DFT results

crystal	space group	system	method	remark	result
Cd3 Se2 Te1	No. 119	neutral Se interstitial ($\mathrm{Se_{i}}$), 30-atom cell, chemical potentials of the pure elements	r²SCAN	-	formation energy 1.21 eV
A15 chromium	-	substitutional Co impurity (CoCr) (12-fold site), 1/32 substitution	PBEsol	-	substitution energy -0.19 eV
Cs1 S1 Se2 V1	No. 2	-	r²SCAN	-	magnetic moment 0.20 μB per atom
In2 Ir1 La1	No. 63	(0 0 1) surface plane, 8.1 Å thin film	r2SCAN+SOC	-	density of states within about 0.2 eV of the Fermi level 0.690 states/eV per atom
Pt1 Ti1 Y1	No. 189	-	r²SCAN	-	volume 20.6 Å³ per atom
Mg3N2	Ia-3	Mn substituting for Mg, 1 in 24	r2SCAN+rVV10	-	net spin moment of the cell 5 μB; largest spin moment on one atom 3.962 μB
Ca1 Pd12 Sn3	No. 123	Ga replacing Sn (GaSn) (site 2 of 2), 1/6 substitution	PBEsol	-	substitution energy 0.35 eV
KCr3S5	C2/m	neutral Cr vacancy (site 4 of 4), 36-atom cell	r2SCAN+rVV10	not the ground state	net spin moment of the cell 30 μB; largest spin moment on one atom 2.864 μB
Fe2 Pt1 Ta1	No. 119	(1 0 0) surface plane, 3.7 Å thin film	optB88-vdW	-	density of states within about 0.2 eV of the Fermi level 1.317 states/eV per atom; spin polarisation near the Fermi level -31.23 %; largest spin moment on one atom 2.542 μB
Mg1 Ni4 Sc5	No. 123	(1 1 0) surface plane, 8.9 Å thin film	PBEsol	-	computed band gap 0.00 eV
ordered Cd$_{0.5}$Hg$_{0.5}$S	No. 33	(1 0 0) surface plane, 10.8 Å thin film	HSE06	-	computed band gap 1.81 eV
Ba4 Bi2 O1	No. 11	neutral interstitial Li atom ($\mathrm{Li_{i}}$), 28 atoms per supercell	r²SCAN	-	largest shift of a host atom 0.401 Å